First-principles data

compound; symmetry; method; net moment [μB per atom]
BeFe2O4; Pnma; PBE+U; 0.00